{"formula": "HfO2", "sg": "Pca21", "case": "W on Hf's site, charge -1, spin 3/2, about C1 symmetry, nucleus: Hf with 7 O at 2.04 to 2.23 Å, 3.41 Å from the atom with the most spin", "xc": "HSE06", "remark": "hardly checked against measurements for such a metal; the electron may be partly the host's own; the isotropic part lacks core polarization", "principal ¹⁷⁷Hf hyperfine value (smallest in size) [MHz]": 3.82, "principal ¹⁷⁷Hf hyperfine value (middle in size) [MHz]": 4.08, "principal ¹⁷⁷Hf hyperfine value (largest in size) [MHz]": 4.52}